Computed values

Compound & Symmetry & System & Theory & Remark & Result \\
\hline
reaction Al(CH₃)₃F* + RuF₄* → Al(CH₃)₂F* + Ru(CH₃)F₄* on the Al/Ru-terminated RuAl(110) surface & - & - & RPBE//rev-vdW-DF2 & this method puts whole depositions too far uphill; a bond is so stretched that an adsorbate may be little more than its pieces & energy of reaction with all species adsorbed separately -0.69 eV \\
β-Ga2O3 & C2/m & Sn on Ga's site next to Zn on Ga's site, in its lowest form at each charge & HSE & not checked against measurements & Ω_rel at q = 0 9.8 Å³; dE_f/dε for biaxial strain in the (001) plane, tension positive, q = 0 -160 meV/%; strain derivative of the defect formation energy under uniaxial tension along [100], charge state 0 -34 meV/% \\
monoclinic ZrO₂ & - & Nb on the Zr site next to Cl on the O site (Nb_{Zr}–Cl_{O}), charge -1, spin 1/2, on the O site with 3 Zr at a mean 2.09 Å, about C1 symmetry, nucleus: Zr with 7 O at 2.06 to 2.30 Å, 3.4 Å from the atom with the most spin & HSE & - & N↑ − N↓ in the atom's Voronoi cell 0.001 electrons; net s-electron spin within the atom's projector augmented-wave sphere 0.001 electrons; d contribution to the site's PAW-sphere spin magnetisation 0.001 electrons \\
aqueous oxidation of the Ge-Ge bond of Ge(OGeH3)(GeH3)2-GeH3 (a cluster model of germanium under its native oxide) by HO2⁻ & - & 3 extra explicit H2O, [etchant] = 1 M, multistep oxidation pathway & r²SCAN-D4/SMD//B3LYP-D4 & this method missed its lab check & relative Gibbs energy of the pre-reactive complex (25 °C, separated reactants as zero) 14.7 kJ mol⁻¹; free energy of the adduct intermediate relative to the isolated reactants at 25 °C 15.9 kJ mol⁻¹; Gibbs energy at 25 °C of the 2nd TS (forming bond Ge–O, breaking bonds Ge–Ge and O–O) minus that of the separated reactants 33.1 kJ mol⁻¹; product-complex free energy at 25 °C, referenced to the free reactants -345.0 kJ mol⁻¹ \\
H-terminated Ge(111) (one H per surface Ge atom) & - & etch step (*Ge)GeH3 + H2O(g) → *GeH + GeH3(OH)(g) (H2O breaking the last Ge-Ge back bond), simulation box with 1.25 nm² in-plane area & r²SCAN+rVV10 & not checked against measurements & ΔE_ads prior to reaction (< 0 when bound) -0.14 eV; ΔE (separated reactants → separated products) 0.50 eV; relative energy of the adsorbed product state (separated reactants = 0) 0.27 eV; E_des of the gaseous product 0.23 eV \\
GaN(101̄0) passivated by one OH on each outermost Ga and one H on each outermost N, after replacing 1.0 OH per nm² by Br & - & periodic surface cell, 0.99 nm² in area & HSE06//r²SCAN+rVV10 & - & vacuum-level shift ΔE_vac from the unmodified surface, with the slab-interior potential as reference 0.27 eV \\
reaction Zr(cyclo[C(CH3)CHCCHCH])(MeCp)* → Zr(MeCp)* + cyclo[C(CH3)CHCCHCH]* on Al-terminated D023-ZrAl3(110) & - & - & harmonic transition-state theory on optB88-vdW//rev-vdW-DF2 & the same calculation in rev-vdW-DF2 missed its lab check on barriers; the saddle has no imaginary mode on a rigid slab; the barrier may be too low, as DFT didn't follow the whole path; DFT didn't follow the whole path & log10 of the reverse rate constant in s⁻¹ at 300 °C, per site at unit coverages 4.8 \\
hydroxylated α-Al2O3(0001), with 15.3 bridging OH per nm² & - & N atom (bonded to 2 C and Ga; accepting an H bond from O; one of 3 alike) of intact adsorbed Ga(NMe2)3, coverage 0.73 per nm² & r²SCAN on r²SCAN+rVV10 geometries & - & initial-state Bader charge of N (no core hole) -1.27 e; net Bader charge of the core-ionized nitrogen atom, core-hole charge included -1.19 e; Bader electrons gained by the adsorbate upon core-hole creation (overestimates the charge transfer) 0.15; full span of initial-state N 1s XPS shifts within the set of like atoms (highest − lowest) 0.37 eV \\
a-HfO₂ with 6.7 OH nm⁻² & - & one impact of a neutral 25 eV Ar atom, impacting along the normal, with in-plane distances of 1.81 Å from H (0.8 Å below the surface top) and 1.95 Å from O (1.2 Å below the surface top), at 0 K & r²SCAN molecular dynamics & the total energy wasn't well conserved; one trajectory, not a mean; a learned potential made the glass & max. recoil KE of any O slab atom 3.47 eV; max. recoil KE of any Hf slab atom 2.49 eV; max. recoil KE of any H slab atom 0.21 eV \\
intermediate in the aqueous cleavage of the Si-O bond of Si(CH3)2(OH)-OSi(OH)3 (a cluster model of a low-k organosilicate) by two HF & - & 3 further explicit waters, etchant at 1 mol/L, its parts already together, associative path; at this point: adduct & ωB97M-V/SMD//B3LYP-D4 & - & Si–O(leaving group) Wiberg bond index 0.72; IAO partial charge of the central Si 1.70 e; intrinsic atomic orbital (IAO) charge of the departing oxygen -1.00 e; Wiberg bond order of the new Si–F bond 0.41 \\
interstitial O in amorphous In-Ga-Zn oxide (In:Ga:Zn = 10:1:1) & - & at a site where it rests at charge 0 as a peroxide ion, with O bonded to In at 2.23 Å, In at 2.25 Å, and O bonded to Zn at 1.97 Å, In at 2.26 Å, In at 2.41 Å & DD-PBE0 & a learned potential made the glass; not checked against measurements, and a related check on crystals missed; a single hole may be bound too weakly; one site in one model & defect correlation energy U_eff -0.53 eV \\
rutile GeO2 & P42/mnm & interstitial B, charge +3, no free-carrier scattering, averaged over directions & r²SCAN + T-matrix and Boltzmann transport & this method missed its lab check on dopants that give free carriers; the defect's scattering is probably a little low & κ_lat(300 K) at a defect concentration of 1×10¹⁷ cm⁻³ 53.5 W/m·K; lattice component of the thermal conductivity at room temperature with 1 × 10¹⁸ defects per cm³ 53.2 W/m·K; phonon thermal conductivity at room temperature and a defect density of 1 × 10¹⁹ cm⁻³ 50.7 W/m·K; lattice heat conductivity for 1 × 10²⁰ defects per cubic centimetre at room temperature 37.1 W/m·K; phononic thermal conductivity at room temperature with 1 × 10²¹ defects per cubic centimetre 16.3 W/m·K \\
(CH₃)₂NNH₂(a) → N(CH₃)₂(a) + NH₂(a) on Mo(110) precovered with 3.6 × 10¹⁴ PF₃/cm² & - & slab area 1.12 × 10⁻¹⁴ cm² per cell & harmonic transition-state theory on optB88-vdW//rev-vdW-DF2 & the same calculation in rev-vdW-DF2 missed its lab check on clean surfaces' barriers; may be too fast, as any rise to the separated fragments isn't counted & log10 of the forward rate coefficient in s⁻¹ at 200 °C 10.0; log10 of the forward rate coefficient in s⁻¹ at 300 °C 10.6; log10 of the forward rate coefficient in s⁻¹ at 400 °C 11.1 \\
VN & P6̄m2 & In on the N site (In_{N}) & PBEsol on r²SCAN geometries & not checked against measurements; a structure wasn't relaxed in its final electronic state & solution energy of In relative to bulk In and N₂ 13.47 eV \\
amorphous gallium-zinc oxide (5:1 Ga:Zn) & - & O atom (bonded to 3 Ga; 3.87 Å from the defect) at an O vacancy (charge +2; the missing O was bonded to 4 Ga; nearest metals Ga at 2.0 Å, Ga at 2.1 Å, Ga at 2.3 Å, Ga at 2.4 Å and Ga at 3.6 Å) & r²SCAN & such values missed their lab check; a learned potential made the glass & oxygen-17 quadrupolar coupling C_Q 5.78 MHz; η_Q 0.75 \\
hexagonal La₂O₃(0001) hydroxylated to 10.0 OH groups/nm² & - & O atom (bonded to H and C, and to La of the surface; donating an H bond to O) of intact adsorbed MeOH, adsorbed at an areal density of 0.83/nm² & r²SCAN ΔSCF on r²SCAN+rVV10 geometries & not checked against measurements; one of several forms of this termination; the surface is metastable, as it has a lower form; a bond of the surface opens; a little less sure, as it converged slowly & O 1s core-level shift relative to O bonded to H and C in gas-phase methanol -2.72 eV; final-state (screening) part of the O 1s shift (relative to O bonded to H and C in gaseous MeOH) -2.09 eV \\